Cu5SnAs in P4/mmm | r2SCAN meta-GGA | reflectance dip wavelength 470 nm | reflectivity at the dip 43 %